SevenNet-l3i5 (machine-learned potential) predicts that In2F3 (C2/m) (+1.5% biaxial strain in the (001) plane, other dimensions held) has an elastic strain energy of 2.368 meV per atom and a ⟨σ∥⟩ (tension positive) of 1.225 GPa.